First-principles data

rhombohedral Si₂Te₃ (silicon telluride) (space group R-3m) by DFT-HSE06 → DOS within ~0.2 eV of EF 0.391 states/eV per atom
tetragonal MgCdZn₂O₄ (space group I-4m2) by DFT (LDA) → bulk modulus B 188 GPa